Cl loss from SiH3Cl* to give SiH3* and Cl* on the Si-terminated (110) facet of Mo3Si already carrying 7.4 Br adatoms per nm², 1.35 nm² cell | rev-vdW-DF2 (remark: the layer rearranges into a higher form than its reference, and a lower one may exist) | Si-Cl distance in the transition state (breaking bond) 2.98 Å | magnitude of the transition state's imaginary frequency (rigid slab) 92 cm-1 | net Bader charge on the adsorbate in the transition state -0.50 e | zero-point correction to the forward barrier -0.02 eV
monoclinic Ga2O3, Mo incorporated on the Ga sublattice, on the Ga site with 6 O neighbours at a mean 2.00 Å, net spin 2 μB at charge +1 and 3 μB at charge 0 | HISS (remark: the host also self-traps holes; such values missed their lab check) | emission width at 0 K (hole capture at charge 0) 0.58 eV
boron at the [1-10] tilt Σ11 (113) symmetric coincidence-site-lattice grain boundary in FCC Ag, one solute atom per 0.70 nm² | RPBE (remark: only its sign in r2SCAN was checked against measurements) | Rice-Wang change in the work of separation per solute atom (negative if embrittling) (solute at its most stable site on either fracture surface) 0.30 eV
Si(100)-(2×1), with one F on each dimer atom, reacted RuO4 (split into O2Ru (on Si) and 2 × O (on Si)), coverage 0.85 per nm² | r2SCAN on r2SCAN+rVV10 geometries (remark: other products may be lower) | shift of the vacuum level by the adsorbate (relative to the adsorbate-free surface) 0.02 eV
bare Mo(110) surface, C atom (bonded to 3 H and C; C-C 1.51 Å) of intact adsorbed Ru(EtCp)2, coverage 0.89 per nm² | PBEsol ΔSCF on r2SCAN+rVV10 geometries (remark: its lab check passed, but had no case like this; partly dissociated, with a bond stretched by over 18%) | core-level C 1s binding energy (from the Fermi level, calibrated to one measured line) 284.76 eV
a single N adatom on Zr(0001) | transition-state theory on PBEsol (remark: the same calculation in r2SCAN+rVV10 missed its lab check on barriers; the adatom is metastable, as it's lower once it enters or rearranges the surface) | rate per path of hopping in the easiest direction (25 °C) 2.7 s⁻¹ | rate per path of hopping in the easiest direction (100 °C) 960 s⁻¹ | rate per path of hopping in the easiest direction (250 °C) 790000 s⁻¹ | rate per path of hopping in the easiest direction (400 °C) 3.3e+07 s⁻¹
magnesium cadmium telluride (Mg3CdTe4) in P-43m, Sn incorporated on the Mg sublattice, an ordered alloy | DD-RSH-CAM (remark: spin-orbit coupling matters here, and is left out) | transition level above valence band (+2/+1) 1.28 eV | transition level below conduction band (+2/+1) 2.08 eV | transition level above valence band (+1/0) 1.62 eV | transition level below conduction band (+1/0) 1.73 eV
uncoated RuO2(110) substrate, ordered monolayer of the phosphonic acid C8H19O3P (R-PO(OH)2 → RPO3H* + H*, R = octyl, H* on a surface anion) | rev-vdW-DF2 (remark: not checked against measurements; r2SCAN+rVV10's magnetism here may be an artefact; a small difference, which magnifies errors; at one density or more, not every molecule is bonded to the surface; at one density or more, protons moved, so the layer isn't quite the equation's product; at one density or more, without spin, though the layer may be magnetic) | reaction energy per added molecule (on going from 3.40 to 5.10 per nm², negative if favourable) -1.8 eV
monoclinic ZrO2 in P21/c, Pd on Zr's site, charge -1, spin 1/2, about C1 symmetry, nucleus: Pd with 6 O at 1.97 to 2.25 Å, part of the defect and with the most spin | PBEsol on HSE06 geometries | net spin on the atom (in its Voronoi cell) 0.576 electrons
2H-WSe2 (P63/mmc) with Mn on 4.17% of the W sites (6.7×10²⁰ cm⁻³), bulk layered crystal, periodic array of neutral dopants, at the undoped r2SCAN+rVV10 lattice, site symmetry mm2, no spin-orbit coupling | r2SCAN on r2SCAN+rVV10 geometries (remark: not checked against measurements; another form is close in energy, and other methods may prefer it) | energy of the conduction valley at 0.25 of the way from K to H relative to the band edge (undoped host) 0.255 eV | change on doping in the energy of the conduction valley at 0.25 of the way from K to H relative to the band edge -0.031 eV | depth of the valence valley at K below the valence band edge (undoped host) 0.224 eV
wurtzite GaN, Sn incorporated on the Ga sublattice complexed with a H interstitial defect, net spin 1 μB at charge +1 and 0 μB at charge 0, in a metastable form at charge +1 | r2SCAN (remark: one charge is never the lowest (negative U); such values missed their lab check) | relaxation energy (charge +1, from the geometry of charge 0) 0.65 eV | Huang Rhys factor (charge +1, from the geometry of charge 0) 16 | effective phonon energy (charge +1, along the +1/0 configuration coordinate) 35 meV | relaxation energy (charge 0, from the geometry of charge +1) 0.96 eV | Huang Rhys factor (charge 0, from the geometry of charge +1) 19 | effective phonon energy (charge 0, along the +1/0 configuration coordinate) 47 meV
gallium aluminum phosphide (Ga3AlP4) in P-43m, Be incorporated on the Al sublattice, an ordered alloy, with the pure elements as reservoirs | rev-vdW-DF2 with HSE06 band edges (remark: not checked against measurements) | formation energy with Fermi level in mid gap 0.46 eV | most stable charge with Fermi level in mid gap -1 e
fourth transition state in the aqueous cleavage of the Si-Si bond of Si(SiH3)F2-SiH3 (a cluster model of silicon) by F⁻, 6 further explicit waters, etchant at 1 mol/L, associative path; at this point: 2 H transfers | ωB97M-V/SMD//B3LYP-D4 | intrinsic atomic orbital charge on the central Si 1.64 e | intrinsic atomic orbital charge on the leaving Si -0.13 e
clean titanium (0001) surface, ordered monolayer of the amine C8H19N (R-NH2 → RNH2*, R = octyl), 5.39 molecules per nm², 2 per cell | optB88-vdW on rev-vdW-DF2 geometries (remark: not checked against measurements; r2SCAN+rVV10's magnetism here may be an artefact; noisy by about 0.05 eV) | work function of the uncoated surface 4.58 eV
gaseous GaBr3(NCMe), name: (acetonitrile)tribromogallium | G0W0@ωB97X-D3(BJ)//ωB97X-D3(BJ) (remark: not checked against measurements) | binding energy of occupied level 8 (counted from the highest, with levels of like energy grouped) 17.6 eV | binding energy of occupied level 9 (counted from the highest, with levels of like energy grouped) 17.7 eV | binding energy of occupied level 10 (counted from the highest, with levels of like energy grouped) 19.2 eV | binding energy of occupied level 11 (counted from the highest, with levels of like energy grouped) 23.1 eV | binding energy of occupied level 12 (counted from the highest, with levels of like energy grouped) 23.7 eV | binding energy of occupied level 13 (counted from the highest, with levels of like energy grouped) 26.7 eV
zinc-blende CdTe in F-43m, H interstitial defect | HSE06 (remark: spin-orbit coupling matters here, and is left out) | transition level above valence band (+1/-1) 1.29 eV | transition level below conduction band (+1/-1) 0.28 eV
amorphous In-Ga-Zn oxide (In:Ga:Zn = 3:1:1), Ga atom (bonded to 4 O; 3.12 Å from the defect) at interstitial H (charge +1; as a hydroxyl; nearest metals Zn at 2.3 Å, In at 2.6 Å, In at 2.6 Å, In at 2.6 Å and In at 3.0 Å) | HSE06 on r2SCAN geometries (remark: such values missed their lab check; a learned potential made the glass; the structure isn't a minimum in HSE06; includes a lasting rearrangement of the glass) | quadrupole coupling C_Q of ⁷¹Ga -14.5 MHz
amorphous InGaZnO4 with a surface OH density of 6.9 nm⁻², reaction O-H* + InEt3 → O-InEt2* + C2H6 (first ligand exchange), 1.16 nm² cell | r2SCAN+rVV10 (remark: not checked against measurements; one patch of a glass that a learned potential made) | adsorption energy before reaction (negative if bound) -1.57 eV | reaction energy (from the separated reactants to the separated products) -2.42 eV | reaction energy (from the separated reactants to the separated products, at the best site found) -2.51 eV | reaction energy (from the separated reactants to the adsorbed products, before desorption) -2.77 eV | desorption energy of the gaseous product 0.35 eV
stepped Si(001)-(2×1) with rebonded SB steps, H-terminated except at the reaction site, reaction Br* + H* → HBr(g) (recombinative desorption) at the two atoms of the upper terrace's last dimer (Si-Br and Ge-H), 4.73 nm² cell | rev-vdW-DF2//r2SCAN+rVV10 (remark: r2SCAN+rVV10 missed its lab check on barriers; a lower path may exist; no saddle was found) | activation barrier 2.40 eV
TiSi2 in Cmcm, (100) surface, C49 structure, axes a < c < b, 15.9 Å slab, relaxed in the 1×1 cell, a cut that shares one atomic plane's atoms between the two sides, with 1 Ti and 1 Si per cell outermost on one side and 1 Ti and 3 Si per cell on the other, on the side cut with 1 Ti and 1 Si per cell outermost, for the Si atom 1.71 Å below the outermost atom | r2SCAN (remark: r2SCAN probably overstates the clean faces' magnetism) | outward displacement from the bulk site -0.01 Å | lateral displacement from the bulk site 0.03 Å | Bader charge -0.52 e | shortest Si-Si distance 2.463 Å | atomic magnetic moment 0.02 μB
near-interface O vacancy complexed with 2 H atoms at Al2O3/cation-terminated In0.5Ga0.5As(001), 0.1 Å into the In0.5Ga0.5As from interface 1, the upper cation-terminated (001) face of In0.5Ga0.5As against Al2O3 | r2SCAN (remark: one site in one model; not checked against measurements) | passivation reaction energy (negative if exothermic) exchanging atoms with H2 molecules (Fermi level at mid-gap of In0.5Ga0.5As) 0.26 eV
Ru(0001) covered by a quarter monolayer of hcp-hollow O in a (2×2) structure, band of the symmetric N-C stretch of CH3 bonded to N (4 modes per cell) at the reacting site after the step Hf(NMe2)4 → Hf(NMe2)3* + NMe2*, 1.0 nm² cell | PBEsol (remark: such values missed their lab check in r2SCAN+rVV10; the product may have lower forms) | harmonic wavenumber (intensity-weighted mean) 968 cm-1
HfSiO4 in I41/amd, F on O's site next to F on O's site, charge +1, spin 1/2, about C2 symmetry, nucleus: O with 1 Si at 1.63 Å and 2 Hf at 2.13 to 2.24 Å, 3.41 Å from the atom with the most spin, mean of 2 alike | DD-PBE0 on HSE06 geometries (remark: this charge is never the stable one) | isotropic ¹⁷O hyperfine coupling a -12.4 MHz | axial ¹⁷O hyperfine coupling b (A∥ = a + 2b) -2.47 MHz | quadrupole coupling eQVzz/h of ¹⁷O -2.58 MHz | net spin on the atom (in its Voronoi cell) 0.032 electrons
short-circuited TiN(111)/Hf0.5Zr0.5O2(001)/TiN(111) capacitor with a polar Pca2_1 film and Ti-terminated electrodes, 8 cation planes thick, ordered alloy, rock-salt TiN strained to fit the film, abrupt single-domain model, polarization counted from cubic fluorite, with Al in place of the metal of the electrode's first plane at its top interface, polarized away from the top interface | PBEsol on r2SCAN+rVV10 geometries (remark: not checked against measurements; the film became distorted at an interface; the reference film became distorted at an interface) | shift of the top interface's electron barrier from the unmodified interface's -0.13 eV
dissociation of adsorbed CF2O into adsorbed CF2 and O on Ir(100) | harmonic transition-state theory on r2SCAN+rVV10//rev-vdW-DF2 (remark: the same calculation in rev-vdW-DF2 missed its lab check on barriers) | log10 of the forward rate constant in s⁻¹ (200 °C) 7.3 | log10 of the forward rate constant in s⁻¹ (300 °C) 8.2 | log10 of the forward rate constant in s⁻¹ (400 °C) 8.9 | log10 of the backward rate constant in s⁻¹ (300 °C, per site at unit coverages) 5.5 | log10 of the reaction probability per collision from the gas (300 °C) -1.2
2H-MoSe2 in P6_3/mmc, Pd incorporated on the Mo sublattice | r2SCAN+rVV10 (remark: this charge state isn't settled) | distance from the Pd atom to its nearest neighbour, Se (charge +1) 2.43 Å | displacement of the Pd atom from the lattice site (charge +1) 0.52 Å
magnesium oxide (MgO) in Fm-3m, B incorporated on the Mg sublattice complexed with Na incorporated on the Mg sublattice, charge +1, spin 1/2, about C1 symmetry, nucleus: Mg with 6 O at 2.02 to 2.12 Å, 2.11 Å from the atom with the most spin | DD-PBE0 on HSE06 geometries | net spin on the atom (in its Voronoi cell) 0.004 electrons
LaAlO3 in the amorphous state, one H2 molecule, at one cell's lowest site, centred 2.34 Å from the nearest atom of the undisturbed glass, closest contact H to O 2.10 Å | r2SCAN+rVV10 (remark: not checked against measurements; a learned potential made the glass) | solution energy (from the free gas, negative if bound) -0.01 eV | zero-point correction to the solution energy 0.14 eV
cleavage of the Si–As bond between SiF3 and AsH2 by HF2⁻ (aq), cluster model of arsenic-doped Si, 3 further explicit waters, etchant at 1 mol/L, associative path | LC-ωPBE-D3(BJ)/SMD//B3LYP-D4 (remark: this method missed its lab check; the change with temperature is unreliable; rough, as its top isn't a saddle) | log10 of the Eyring rate per bond in s⁻¹ (80 °C, 1 mol/L of etchant) 6.4
2H-phase WSe2 (P63/mmc) with 6.25% substitution of Te for Se (dopant density 2.0×10²¹ cm⁻³), bulk layered crystal, periodic array of neutral dopants, at the undoped r2SCAN+rVV10 lattice, no spin-orbit coupling | r2SCAN on r2SCAN+rVV10 geometries (remark: not checked against measurements) | shift on doping of the lowest level into which the conduction band edge splits -0.047 eV | spectral weight of the lowest level into which the conduction band edge splits 82 % | shift on doping of the second-lowest level into which the conduction band edge splits 0.022 eV | spectral weight of the second-lowest level into which the conduction band edge splits 10 %
N vacancy with added H and F near the interface of Al2O3 on GaN(0001), 1.5 Å into the GaN from interface 1, the Ga face, (0001), of GaN against Al2O3 | TASK (remark: one site in one model; one charge is only metastable; the same calculation in HSE06 missed its lab check) | transition level above valence band of GaN (+1/0) 3.21 eV | transition level above valence band of GaN (-1/-2) 3.65 eV
2H-MoSe2:Sb (P63/mmc, [Sb] = 6.7×10²⁰ cm⁻³, 2.08% of Se sites), bulk layered crystal, periodic array of neutral dopants, at the undoped r2SCAN+rVV10 lattice, no spin-orbit coupling | HSE06 on r2SCAN+rVV10 geometries (remark: not checked against measurements) | energy of the conduction valley at 0.25 of the way from K to H relative to the band edge (undoped host) 0.170 eV | change on doping in the energy of the conduction valley at 0.25 of the way from K to H relative to the band edge 0.019 eV | depth of the valence valley at K below the valence band edge (undoped host) 0.272 eV | change on doping in the depth of the valence valley at K below the valence band edge -0.051 eV